crystal, symmetry, functional, remark, energy of mixing from CaO3 and CaS3 in the Aea2 structure [meV/atom]
CaSO2, #41, DFT-HSE06, doubtful: the cell and its end members may not have kept one structure, -572.2